Crystal; Space group; System; Theory; Result
scandium nickel chromium oxide (ScNiCr2O6); R3, no. 146; uniaxial [11-20] strain of -3.6%, laterally clamped; DFT (r2SCAN); "D(E) averaged from about 0.2 eV below to about 0.2 eV above E_F 0.414 states/eV per atom; electron spin polarization in an energy window around E_F 99.99 %; largest local magnetic moment (spin contribution) 2.604 μ_B; strain energy per atom 15.37 meV per atom; σ_uniaxial (tensile > 0) -13.65 GPa"
molybdenum arsenide (MoAs2); Cmc21, no. 36; at 6 GPa; DFT (PBEsol); D(E) averaged from about 0.2 eV below to about 0.2 eV above E_F 0.187 states/eV per atom